| Crystal | Space group | Theory | Volume [Å³ per atom] |
|---|---|---|---|
| BiLi₅S₄ | P2/c | r2SCAN+rVV10 | 17.9 |